Computed values

Calculations on AcTaO4 [P21/c] (temperature: 600) with Boltzmann equation in r2SCAN yield a r2SCAN direction-averaged lattice thermal conductivity κ<sub>L</sub> at 600 K of 1.05 W/(m K), a lowest principal lattice thermal conductivity at 600 K from the phonon Boltzmann equation with r2SCAN force constants of 0.91 W/(m K), a ratio of maximum to minimum directional lattice thermal conductivity at 600 K from the Boltzmann transport equation with the r2SCAN functional of 1.25, an average frequency-normalised phonon linewidth at 600 K (Boltzmann transport, r2SCAN) of 7.70 % and a relative coherence contribution to the lattice thermal conductivity at 600 K (BTE, r2SCAN) of 68.00 %.